Relaxed structures from a DFT study of the gas-phase oxidative addition Ir(acac)(CO) + GeH4 → IrH(GeH3)(acac)(CO); acac: acetylacetonate

They can include metastable forms and fragments. Learned potentials proposed many of the starting structures.

A free molecule (6 C, 1 Ge, 11 H, 1 Ir and 3 O atoms, singlet), relaxed in ωB97X-D3(BJ):
22
pbc="F F F"
Ir 0.149 1.257 -1.183
C -0.604 -3.068 -0.998
H 0.381 -3.382 -1.376
H -0.928 -3.753 -0.203
H -1.31 -3.123 -1.841
C -0.514 -1.637 -0.529
O -0.136 -0.807 -1.417
C -0.841 -1.319 0.802
H -1.133 -2.139 1.457
C -0.856 -0.026 1.341
C -1.265 0.183 2.777
H -1.525 -0.756 3.281
H -0.44 0.675 3.314
H -2.127 0.868 2.807
O -0.558 1.05 0.719
C 0.733 1.543 -2.895
O 1.101 1.741 -3.963
Ge 2.135 2.32 -0.407
H 1.884 2.983 0.959
H 3.194 1.208 -0.23
H 2.697 3.369 -1.383
H -0.038 2.813 -1.032

The reactants' complex (6 C, 1 Ge, 11 H, 1 Ir and 3 O atoms, singlet), relaxed in ωB97X-D3(BJ):
22
pbc="F F F"
Ir -0.379 1.996 -0.83
C 1.964 -1.384 -2.073
H 1.827 -2.465 -1.947
H 2.915 -1.08 -1.608
H 2.03 -1.141 -3.144
C 0.847 -0.588 -1.453
O 0.915 0.674 -1.625
C -0.174 -1.238 -0.737
H -0.115 -2.324 -0.664
C -1.276 -0.628 -0.123
C -2.295 -1.47 0.6
H -2.279 -1.209 1.67
H -3.3 -1.234 0.218
H -2.099 -2.543 0.486
O -1.549 0.626 -0.077
C -1.463 3.307 -0.143
O -2.138 4.13 0.294
Ge 1.303 1.321 2.216
H 2.085 0.981 3.501
H 2.033 0.675 1.032
H -0.112 0.749 2.349
H 1.262 2.843 2.058
